Computed values

Ga8P4As3Sb (P3m1, No. 156) by DFT-r2SCAN (remark: doubtful: the k-mesh, or the interpolation on it, may be too coarse) -> smallest first-neighbour distance of antimony 2.531 Å, d_max from Sb to its first coordination shell 2.641 Å
NiTaF6 (I4/mmm, No. 139) by DFT-r2SCAN -> cell volume per atom 16.3 A^3/atom
SrVF6 (Fm-3m) by DFT-PBEsol -> cell volume per atom 19.0 A^3/atom
SrAuGe2 (Cmcm), +2% biaxial strain in the (001) plane by DFT-r2SCAN -> a-axis length 4.680 Å, cell length b 18.87 Å, c-axis lattice parameter 4.213 Å, ρ 7.674 g/cm^3, average nearest-neighbor distance 2.771 Å, smallest first-neighbour distance of germanium 2.520 Å
TiPt2Se5Te (Cm, No. 8) by rev-vdW-DF2 -> E_f -0.54 eV per atom
Ga8AsP3Sb4 (C2, No. 5), lattice parameters set to Al8AsP3Sb4 values by SOGGA11 -> hole effective mass (harmonic mean over directions) 0.132 m₀
HgPbSeTe (R3m, No. 160) by PET-OMat-S (machine-learned potential) -> frequency of the lowest Γ-point optical mode (negative values denote imaginary frequencies) 10.42 1/cm
InAlPSb (P-4m2, No. 115), lattice parameters set to GaAlPSb values by PET-OMAD-S (machine-learned potential) -> second-order elastic constant C44 23.02 GPa, ν_H 0.394, longitudinal sound speed in the polycrystalline material 4.883 km/s, transverse elastic wave velocity in the polycrystal 2.047 km/s, θ_D^el 238.2 K
NiTa2O6 (P42/mnm, No. 136) by DFT-PBEsol -> E_f -2.43 eV per atom
GaBi (I4/m, No. 87), at p = 4 GPa by DFT-r2SCAN -> a-axis length 11.05 Å, c-axis lattice parameter 3.186 Å, ρ 9.513 g/cm^3, average nearest-neighbor distance 2.849 Å, smallest first-neighbour distance of bismuth 2.939 Å, d_max from Bi to its first coordination shell 3.763 Å
Pb4Cd2Se5Te (P-3m1, No. 164) by rVV10 -> E_f -0.52 eV per atom
LuSnO (P4/nmm, No. 129) by DFT-PBEsol -> ρ 9.161 g/cm^3, average nearest-neighbor distance 2.465 Å, a-axis length 3.863 Å, c-axis lattice parameter 7.525 Å, mean distance between the lutetium site and the 4 closest atoms 2.188 Å
Li2TiF6 (P42/mnm), +2.4% biaxial strain in the (100) plane by DFT-PBEsol -> hole effective mass (harmonic mean over directions) 4.006 m₀, E_strain 2.406 meV atom⁻¹, mean in-plane stress σ_∥ (positive = tensile) 2.053 GPa
Ge5Si5C2 (Cm, No. 8), under uniaxial strain of +2.4% in the [010] direction, other dimensions fixed by GFN1-xTB (tight binding) -> calculated band-gap energy 0.00 eV
Ta4RuCo7 (P2/m, No. 10), (001) in-plane biaxial strain of +2.4% by DFT-PBEsol -> calculated band-gap energy 0.00 eV
Rb6O2ClBr (Cmmm, No. 65) by MACE-MPA-0 (machine-learned potential) -> cell volume per atom 33.3 A^3/atom